* p(2×1)-O/Mo(110) (0.5 ML, threefold hollow), surface Mo atom (bonded to 2 O and 10 Mo, and to C of the adsorbate; 1.1 Å below the adsorbate-free surface's top heavy atom) beside intact adsorbed CF2, coverage 0.89 per nm²: r²SCAN+rVV10 shortest Mo-O bond distance 2.07 angstrom, largest bond length d(Mo–O) 2.08 angstrom, Mo-Mo bond length (min) 2.66 angstrom, upper end of the Mo–Mo bond-length range 3.18 angstrom, substrate–adsorbate bond distance d(Mo–C) 2.15 angstrom